DFT results

According to r2SCAN meta-GGA, AlAu4Y2Si3 (P-4m2, no. 115) has a formation enthalpy of -0.66 eV/atom. At the r2SCAN meta-GGA level, In3Pt2Ca2 (C2/m, no. 12) shows a maximum ρλ over the transport axes of 25.6 ×10⁻¹⁶ Ω m². According to r²SCAN+rVV10, C6H9NO3 (Pca21, no. 29) has an E above hull of 141 meV/atom, a cohesion energy of 4.69 eV/atom and a crystallographic density Dx of 1.46 g/cm^3. According to r2SCAN meta-GGA, Mg3ZnAl3Ge2 (P-62m) has an atomic volume of 17.9 Å³ per atom. According to HSE06 hybrid DFT, δ-Ho2S3 (remark: 4f levels left out) has a calculated band gap of 2.30 eV. When it is measured, the band gap is 2.58 eV (monoclinic). At the r²SCAN+U level, CrGaInF6 (C2, no. 5) shows a formation enthalpy of -2.57 eV/atom. At the r2SCAN meta-GGA level, CuZn5 (P-62m) shows a bulk modulus B0 of 109 GPa. At the r2SCAN meta-GGA level, SnAlMo3Nb3 (R3, no. 146) shows an imaginary part of the dielectric constant due to interband transitions at 0.5 eV of 107, an imaginary part of the dielectric constant due to interband transitions at 0.75 eV of 71, an imaginary part of the dielectric constant due to interband transitions at 1 eV of 58, an imaginary part of the dielectric constant due to interband transitions at 1.25 eV of 47, an imaginary part of the dielectric constant due to interband transitions at 1.5 eV of 33 and an imaginary part of the dielectric constant due to interband transitions at 2 eV of 27. At the HSE06 hybrid DFT level, Pd5HgSe (P4/mmm) shows a calculated band gap of 0.00 eV. According to r2SCAN meta-GGA, CuFe4Nb (F-43m, no. 216) has an imaginary part of the dielectric constant due to interband transitions at 0.5 eV of 50, an imaginary part of the dielectric constant due to interband transitions at 0.75 eV of 65, an imaginary part of the dielectric constant due to interband transitions at 1 eV of 55, an imaginary part of the dielectric constant due to interband transitions at 1.25 eV of 49, an imaginary part of the dielectric constant due to interband transitions at 1.5 eV of 33 and an imaginary part of the dielectric constant due to interband transitions at 2 eV of 30. According to r2SCAN meta-GGA, MnPdPtIn (I-4m2) has an atomic volume of 16.3 Å³ per atom. At the r²SCAN+rVV10 level, VPuCsS4 (P21/m, no. 11) shows a magnetic moment of 0.86 μB/atom. At the r2SCAN meta-GGA level, Co2ZrHfH6 (Amm2, no. 38) shows a magnitude of e²qQ/h at the Zr site of 15.6 MHz and a highest ν_NQR(Zr) of 4.52 MHz. At the r²SCAN+rVV10 level, Ac3YTl4S8 (R-3m, no. 166) shows an occupied Ac 5f band centre relative to the VBM of -3.08 eV, a number of 3p electrons per sulfur atom in filled states of 4.7 and an occupied S 3p band centre relative to the VBM of -2.07 eV. According to r2SCAN meta-GGA, ZnVTi2C (P4/mmm, no. 123) has a DOS at the Fermi level of 0.59 per eV per atom. At the HSE06 hybrid DFT level, C9H13Cl2N3O4PtS (P-1, no. 2) shows a calculated band gap of 2.64 eV.